Calculated properties

La₃BiO₆ (R3̄, no. 148) was studied in an optimally tuned hybrid (PBE-based, with a spin-orbit correction), where its computed difference between the minimum direct gap and the fundamental gap with the optimally tuned hybrid functional equals 0.07 eV.